When a rearranged form of fluorinated α-Al2O3(1-102), with terminal F and bridging F, after replacing 4.9 O per nm² by 2 F each (1.22 nm² supercell) is calculated with r²SCAN+rVV10 (remark: a rebuilt layer, which a real surface needn't reach), the E$_{VBM}$ − E$_{vac}$ for the upper half of the slab is -9.22 eV and the E$_{LUMO}$ − E$_{vac}$ for the upper half of the slab is -2.95 eV. We ran HSE06//r²SCAN+rVV10 on O-covered InP(110) at a coverage of 8.2 O atoms/nm², starting from the clean surface (1.47 nm² supercell) (remark: a rebuilt layer, which a real surface needn't reach; r2SCAN+rVV10 missed its lab check on level shifts) and found that its E$_{VBM}$ − E$_{vac}$ for the upper half of the slab is -5.71 eV and its E$_{LUMO}$ − E$_{vac}$ for the upper half of the slab is -3.82 eV. When hexagonal La$_{2}$O$_{3}$(0001) with 5.8 HBr nm⁻² adsorbed on the initially clean surface (1.20 nm² supercell) is calculated with HSE06//r²SCAN+rVV10 (remark: a rebuilt layer, which a real surface needn't reach), the E$_{VBM}$ − E$_{vac}$ for the upper half of the slab is -7.67 eV and the E$_{LUMO}$ − E$_{vac}$ for the upper half of the slab is -2.95 eV. When 4H-SiC(000$\bar{1}$)–H (one H per topmost C) after F substitution at 9.2 sites per nm² (0.98 nm² supercell) is calculated with HSE06//r²SCAN+rVV10 (remark: a rebuilt layer, which a real surface needn't reach; on the hexagonally stacked one of this polytype's two terraces; r2SCAN+rVV10 missed its lab check on level shifts; this coverage is unstable against its neighbours, or a lower structure was missed), the E$_{VBM}$ − E$_{vac}$ for the upper half of the slab is -7.16 eV and the E$_{LUMO}$ − E$_{vac}$ for the upper half of the slab is -4.82 eV. We ran HSE06//r²SCAN+rVV10 on Ge(110) with top-site H termination (one H per top Ge atom) and 6.6 Cl per nm² substituted for H (1.36 nm² supercell) (remark: r2SCAN+rVV10 missed its lab check on level shifts) and found that its E$_{VBM}$ − E$_{vac}$ for the upper half of the slab is -6.22 eV and its E$_{LUMO}$ − E$_{vac}$ for the upper half of the slab is -4.79 eV. When GaN(10-10), with one NH2 on each top Ga and one H on each top N, after replacing 1.0 NH2 per nm² by Br (0.99 nm² cell) is calculated with r²SCAN+rVV10, the E$_{VBM}$ − E$_{vac}$ for the upper half of the slab is -5.70 eV and the E$_{LUMO}$ − E$_{vac}$ for the upper half of the slab is -2.92 eV. When hydroxylated monoclinic ZrO$_{2}$(001) with 7.5×10¹⁴ bridging OH/cm², after adsorbing 7.5×10¹⁴ HF/cm² (1.07 nm² supercell) is calculated with HSE06//r²SCAN+rVV10 (remark: a rebuilt layer, which a real surface needn't reach), the E$_{VBM}$ − E$_{vac}$ for the upper half of the slab is -7.69 eV and the E$_{LUMO}$ − E$_{vac}$ for the upper half of the slab is -2.24 eV. We ran HSE06//r²SCAN+rVV10 on HBr-adsorbed anatase TiO$_{2}$(001) (7.0 HBr/nm², initially bare) (1.28 nm² supercell) (remark: a rebuilt layer, which a real surface needn't reach; the starting surface has a lower form) and found that its E$_{VBM}$ − E$_{vac}$ for the upper half of the slab is -8.12 eV and its E$_{LUMO}$ − E$_{vac}$ for the upper half of the slab is -5.03 eV.